crystal  theory  remark  binding energy of the free neutral atom to the sheet (positive if bound) [eV]
silicon adatom on free-standing single-layer 1T-PtSe₂  HSE06  depends on the cell's size; the same atoms are lower as another defect; not checked against measurements  3.41
single Ti adatom on a free-standing WS₂ (2H) monolayer at 2% biaxial compression  rev-vdW-DF2  the same atoms are lower as another defect; not checked against measurements  2.19